Calculations on Fe<sub>C</sub> in cubic diamond (C) (charge -1, spin 1/2, about C3v symmetry, nucleus: C with 4 C at 1.52 to 1.55 Å, 3.84 Å from the atom with the most spin, mean of 3 alike) with HSE06 yield an A<sub>iso</sub>(¹³C) of 22.1 MHz, a dipolar part of the ¹³C hyperfine interaction, (A∥ − A<sub>iso</sub>)/2 of 1.76 MHz, a Voronoi atomic spin population ρ of 0.015 electrons, a s contribution to the site's PAW-sphere spin magnetisation of 0.003 electrons and a N<sub>p</sub>↑ − N<sub>p</sub>↓ in the atom's PAW sphere of 0.008 electrons. With HSE06, we obtain for the (Mg<sub>Si</sub> + Mg<sub>Si</sub>) complex in 4H-CSi (4H polytype, charge -1, spin 3/2, on the hexagonal site of Si and the quasi-cubic site of Si, about C1 symmetry, nucleus: C with 3 Si at 1.82 to 1.84 Å and 1 Mg at 2.09 Å, 3.24 Å from the atom with the most spin) an A<sub>iso</sub>(¹³C) of 8.96 MHz, a dipolar part of the ¹³C hyperfine interaction, (A∥ − A<sub>iso</sub>)/2 of 3.69 MHz, a Voronoi atomic spin population ρ of 0.122 electrons, a s contribution to the site's PAW-sphere spin magnetisation of 0.006 electrons and a N<sub>p</sub>↑ − N<sub>p</sub>↓ in the atom's PAW sphere of 0.068 electrons.